* Ra₂OsO₄ (space group I4/mmm, No. 139): HSE06 largest unsigned sphere-projected magnetic moment among osmium sites 0.96 μ_B, largest unsigned sphere-projected magnetic moment among oxygen sites 0.17 μ_B
* NaNi(CO₃)₂ (space group R-3, No. 148): HSE06 largest unsigned sphere-projected magnetic moment among nickel sites 1.54 μ_B
* Ag₂PbIrBr₈ (space group P2/m, No. 10): HSE06 largest unsigned sphere-projected magnetic moment among iridium sites 0.17 μ_B, largest unsigned sphere-projected magnetic moment among bromine sites 0.12 μ_B, largest unsigned sphere-projected magnetic moment among silver sites 0.10 μ_B
* AlCrO4 (space group Cmmm): HSE06 largest unsigned sphere-projected magnetic moment among chromium sites 1.07 μ_B
* KCu₃F₆ (space group P1, No. 1): HSE06 largest unsigned sphere-projected magnetic moment among copper sites 0.66 μ_B
* CaTiVO5 (space group C2/c): HSE06 largest unsigned sphere-projected magnetic moment among vanadium sites 0.71 μ_B
* Rb₄Mg₃VF₁₂ (space group Im-3m, No. 229): HSE06 largest unsigned sphere-projected magnetic moment among vanadium sites 2.29 μ_B
* Ag₅In₂F₁₂ (space group C2/m, No. 12): HSE06 largest unsigned sphere-projected magnetic moment among silver sites 0.61 μ_B
* BaMn(BO₃)₂ (space group R-3, No. 148): HSE06 largest unsigned sphere-projected magnetic moment among manganese sites 2.65 μ_B
* BaCu₃Mn₄O₁₂ (space group Im-3, No. 204): HSE06 largest unsigned sphere-projected magnetic moment among manganese sites 2.77 μ_B, largest unsigned sphere-projected magnetic moment among copper sites 0.75 μ_B, largest unsigned sphere-projected magnetic moment among oxygen sites 0.10 μ_B
* La₇RuBr₁₂ (space group R-3, No. 148): HSE06 largest unsigned sphere-projected magnetic moment among ruthenium sites 0.29 μ_B, largest unsigned sphere-projected magnetic moment among lanthanum sites 0.11 μ_B
* La₃Cu₂CoO₉ (space group P-3m1, No. 164): HSE06 largest unsigned sphere-projected magnetic moment among cobalt sites 1.41 μ_B, largest unsigned sphere-projected magnetic moment among copper sites 0.88 μ_B, largest unsigned sphere-projected magnetic moment among oxygen sites 0.22 μ_B
* Mn₃Fe₅O₁₂ (space group P1, No. 1): HSE06 largest unsigned sphere-projected magnetic moment among iron sites 4.00 μ_B, largest unsigned sphere-projected magnetic moment among manganese sites 3.35 μ_B, largest unsigned sphere-projected magnetic moment among oxygen sites 0.29 μ_B
* RbSc2Br6 (space group C2/m): HSE06 largest unsigned sphere-projected magnetic moment among scandium sites 0.33 μ_B
* Ba₂CeRhO₆ (space group Fm-3m, No. 225): HSE06 largest unsigned sphere-projected magnetic moment among rhodium sites 0.61 μ_B
* Pb₃V₄O₃F₁₉ (space group Cc, No. 9): HSE06 largest unsigned sphere-projected magnetic moment among vanadium sites 0.77 μ_B